Crystal	Space group	Case	Method	Thermopower at 900 K for electron doping of 10²⁰ cm⁻³ in the DOS scattering model [uV/K]	Seebeck coefficient at 900 K and a hole concentration of 10²⁰ cm⁻³ (scattering rate proportional to the DOS) [uV/K]
Be2CdSe3	No. 36	temperature: 900, bands: hse06, doping: 20	Boltzmann transport with scattering in proportion to the density of states (r2SCAN's bands fitted to HSE06's, with spin-orbit coupling)	-49	174
Mg5Te4S	No. 82	temperature: 900, bands: hse06, doping: 20	Boltzmann transport with scattering in proportion to the density of states (r2SCAN's bands fitted to HSE06's, with spin-orbit coupling)	-33	279